PET-OMat-S (machine-learned potential) gives ZnSc2GeN4 in #121 a formation enthalpy of -0.9 eV/atom.
AM05 gives TiPSe in #71 (remark: doubtful: it includes the strain energy of another functional's geometry) a formation enthalpy of -1.0 eV/atom.
MS0 gives Sn3Pb3Se5Te in #156 (remark: doubtful: it includes the strain energy of another functional's geometry) a formation enthalpy of -0.4 eV/atom.
LAK predicts that HgPb4S3Se2 in #139 has a formation enthalpy of -0.6 eV/atom.
PBEsol gives Co2BiAsS2 in #4 a formation enthalpy of -0.4 eV/atom.
optB88-vdW predicts that UNi4Sn in #216 (remark: doubtful) has a formation enthalpy of -0.2 eV/atom.
PBEsol gives In2C3N6 in #12 a formation enthalpy of 0.1 eV/atom.
PBEsol gives Mg2Sc3GaO8 in R-3m a formation enthalpy of -3.1 eV/atom.